crystal & symmetry & case & functional & density of states N(E) averaged over approximately EF ± 0.2 eV [states/eV per atom] & average Fermi velocity [10⁵ m/s] & energy relative to the unstrained structure [meV per atom] & average in-plane stress (σxx + σyy)/2 (tensile > 0) [GPa] \\
\hline
WMo2 & Fmmm & +2% biaxial strain in the (100) plane, other dimensions held & rev-vdW-DF2 & 0.568 & 7.387 & 25.17 & 12.20 \\